Computed values

formula; symmetry; case; functional; E(compound) − E(competing-phase mixture) in DFT-LDA [meV per atom]
LaPtCd2; Cmcm, No. 63; compare: mixture; LDA against the same mixture; -30
Na3AsF6; C2/m; compare: mixture; LDA against the same mixture; 43
ordered W0.5Mo0.5Te2; Pmma, No. 51; compare: mixture; LDA against the same mixture; 6
Zr4IrSi4; C2/m, No. 12; compare: mixture; LDA against the same mixture; 8